Calculated properties

* Ni2CoTi3P6O24 [#1]: r2SCAN+U electron density of states mass 11 m_e, effective density of conduction states at 300 K 9.2e+20 per cm³, distance to the next conduction band of its spin 0.11 eV, distance to the conduction bottom of the other spin 0.00 eV, hole density of states mass 13 m_e, effective density of valence states at 300 K 1.2e+21 per cm³